When Y3Zn2In (P4/mmm) is calculated with GAM (remark: without LO-TO splitting), the top optical phonon is 169 cm⁻¹.
When HfTi2N2 (Immm) (at 7.5 GPa) is calculated with r2SCAN meta-GGA, the volume is 12 Å³ per atom.
When Nb2SnS6 (P-3m1) is calculated with rVV10, the energy of formation is -0.9 eV per atom.
We ran DFT-LDA on Sn2SiC3 (Imm2) and found that its hole mass (harmonic mean over directions) is 0.361 m_e, its energy of mixing from SiC and SnC in the F-43m structure is 48.19 meV/atom, its shear modulus (Hill average) is 114.7 GPa, its Young's modulus (Hill average) is 277.8 GPa, its highest zone-centre vibration of the computed cell is 798.8 cm⁻¹ and its Poisson's ratio (Hill average) is 0.211.
We ran DD-RSH-CAM on K2GeF2Cl4 (I4/mmm) and found that its calculated smallest direct gap is 7.155 eV.
When Ag2ZnSiSSe3 (Cm) is calculated with PET-OMat-S (machine-learned potential), the volume is 24 Å³ per atom.
We ran DFT-LDA on ordered CdS0.75Se0.25 (Pmm2) and found that its volume is 25 Å³ per atom.
We ran LAK on MgNbPt2 (P4/mmm) (remark: doubtful) and found that its mean Fermi velocity is 5.934 10⁵ m/s.